Simulation summary

rev-vdW-DF2 gives Cu2PbS2Se in Imm2 (remark: doubtful: it includes the strain energy of another functional's geometry) an energy of formation of -0.28 eV/atom.
HSE06 hybrid DFT predicts that AgCuO2 in Pmmm (remark: doubtful: it includes the strain energy of another functional's geometry) has an energy of formation of -0.17 eV/atom.
HSE06 hybrid DFT predicts that LiScAuAl in F-43m has an energy of formation of -0.71 eV/atom.
r2SCAN meta-GGA predicts that Ba2CaSr3F6 in C2/m has an energy of formation of -3.06 eV/atom.
HSE06 hybrid DFT predicts that Zr4PdAg3 in P4/mmm (remark: doubtful: it includes the strain energy of another functional's geometry) has an energy of formation of -0.11 eV/atom.
As measured, TaAl (phase not stated) has a formation enthalpy of -19.2 kcal/mol (298 K). mBEEF gives TaAl in I41/amd an energy of formation of -0.19 eV/atom.
DFT (PBEsol) predicts that SrPt4Ag in F-43m has an energy of formation of -0.44 eV/atom.
HSE06 hybrid DFT gives BaSrCu2Sb2 in Imm2 an energy of formation of -0.86 eV/atom.
MACE-MPA-0 (machine-learned potential) predicts that Pb2Hg2ZnS5 in I-4m2 has an energy of formation of -0.32 eV/atom.
r2SCAN meta-GGA predicts that Nb2Se5 in C2/m has an energy of formation of -0.55 eV/atom.
HSE06 hybrid DFT predicts that Rb2AuCuTe2 in C2/m has an energy of formation of -0.76 eV/atom.
HSE06 hybrid DFT gives SrSnTe2 in Cm an energy of formation of -1.10 eV/atom.
r²SCAN+D3(BJ)-ATM gives Ti2NbN3 in Immm an energy of formation of -1.73 eV/atom.
rev-vdW-DF2 predicts that W2Si3C5 in R3m (remark: doubtful: it includes the strain energy of another functional's geometry) has an energy of formation of 0.10 eV/atom.
DFT (PBEsol) predicts that La2AsSe in R-3m has an energy of formation of -1.83 eV/atom.
r²SCAN+rVV10 gives NbIr5 in Cmmm an energy of formation of -0.41 eV/atom.
PET-OMat-S (machine-learned potential) gives HfWPt4 in Pmmm an energy of formation of -0.68 eV/atom.
DFT (PBEsol) gives In2GaP2Sb in I-4m2 an energy of formation of -0.14 eV/atom.
r2SCAN meta-GGA gives L21 Ni2MgSb an energy of formation of -0.20 eV/atom.
OFR2 gives Sc2HfLi in P4/mmm an energy of formation of 0.08 eV/atom.
DFT (PBEsol) predicts that AlIn3Sn2S2 in C2 has an energy of formation of -0.22 eV/atom.
PET-OMat-S (machine-learned potential) gives TaTiNbAu in P4mm an energy of formation of -0.17 eV/atom.
DFT (PBEsol) gives NaHgSbS4 in I-4 an energy of formation of -0.33 eV/atom.
WC predicts that MoAu4 in R-3m (remark: doubtful: it includes the strain energy of another functional's geometry) has an energy of formation of 0.13 eV/atom.